{"formula": "half-Heusler NiTiGe", "sg": "F-43m", "xc": "GGA-PBEsol", "mass density [g/cm³]": 6.807, "mean distance to the closest neighbouring atom [Å]": 2.421, "cell parameter a [Å]": 5.592, "⟨d_NN⟩ (Ge site, 4-fold coordination) [Å]": 2.421, "observed": "NiTiGe (NiTiSi type, Pnma): density 7.11 g/cm³ (293 K, X-ray density, X-ray diffraction)"}